{"formula": "La2PdSb2", "sg": "P63mc", "xc": "HSE", "calculated SOC-corrected band gap [eV]": 0.00}
{"formula": "BiAs", "sg": "R3m", "xc": "HSE", "calculated SOC-corrected band gap [eV]": 0.00}
{"formula": "CeIrIn", "sg": "P-62m", "xc": "r²SCAN", "calculated SOC-corrected band gap [eV]": 0.00}
{"formula": "SrCaAu2As2", "sg": "P-3m1", "xc": "HSE", "calculated SOC-corrected band gap [eV]": 0.00}
{"formula": "Ca9Sn3N2", "sg": "P-3m1", "xc": "r²SCAN", "calculated SOC-corrected band gap [eV]": 0.00}
{"formula": "La3Rh2Au4", "sg": "C2/m", "xc": "r²SCAN", "calculated SOC-corrected band gap [eV]": 0.00}
{"formula": "Y5Ru2Te2", "sg": "Cmcm", "xc": "r²SCAN+rVV10", "calculated SOC-corrected band gap [eV]": 0.00}
{"formula": "FrZnBi", "sg": "P-6m2", "xc": "HSE", "calculated SOC-corrected band gap [eV]": 0.26}
{"formula": "Sc2RuPt", "sg": "P4/mmm", "xc": "r²SCAN", "calculated SOC-corrected band gap [eV]": 0.00}
{"formula": "Sn5SbSe7", "sg": "Cmcm", "xc": "r²SCAN+rVV10", "calculated SOC-corrected band gap [eV]": 0.00}
{"formula": "Pd4SnGe", "sg": "Pnma", "xc": "r²SCAN", "calculated SOC-corrected band gap [eV]": 0.00}
{"formula": "Au3Zn2Sn2", "sg": "C2/m", "xc": "r²SCAN", "calculated SOC-corrected band gap [eV]": 0.00}
{"formula": "LaAuGe", "sg": "P63mc", "xc": "r²SCAN", "calculated SOC-corrected band gap [eV]": 0.00}
{"formula": "ScTe5", "sg": "Cmcm", "xc": "HSE", "calculated SOC-corrected band gap [eV]": 0.00}
{"formula": "TiPdSb", "sg": "Pnma", "xc": "r²SCAN", "calculated SOC-corrected band gap [eV]": 0.00}
{"formula": "BiPt2Te2", "sg": "P63/mmc", "xc": "r²SCAN+rVV10", "calculated SOC-corrected band gap [eV]": 0.00}